crystal  space group  case  theory  remark  result
(101) surface of α-cristobalite SiO2 with 4.9 Q³ silanols/nm²  -  band of the C-C stretch of CH bonded to two C and Ru (mixed with the bend of CH bonded to two C and Ru; the higher in wavenumber of 2 such; 2 modes per cell) at the reacting site before the step O-Ru(C5H5)* + HCOOH → O-Ru(O2CH)* + CpH (earlier: RuCp2 binds at O-H and loses Cp as CpH), slab model with a cell area of 1.6 nm²  PBEsol  not checked against measurements; rough, from few k-points  in-plane IR intensity per cell (x + y) 2.1 km/mol
Al4Sb3As  P-43m  interstitial palladium atom (Pd_i), atomically ordered alloy  r²SCAN+rVV10 with HSE06 band edges  a lower state may be missing; spin-orbit coupling matters here, and is left out; less sure for a partly filled d or f shell  (0/+1) donor level above the valence band 0.24 eV; (0/+1) donor level below the conduction band 1.19 eV